First-principles data

hexagonal MoSeS (space group P-6m2) by r2SCAN+rVV10 -> density-of-states mass of conduction electrons 2.0 m_0, N_c at room temperature 6.9e+19 cm^-3, ΔE to next CB 0.90 eV, hole effective mass 0.84 m_0, density-of-states mass m_d* for holes 0.84 m_0, effective density of states at the valence band edge at room temperature 1.9e+19 cm^-3